DFT results

| formula | symmetry | theory | elastic constant C11 [GPa] | elastic constant C12 [GPa] | elastic constant C44 [GPa] |
|---|---|---|---|---|---|
| U3CaK4O12 | Im-3m | DFT-r2SCAN | 223 | 48.0 | 40.3 |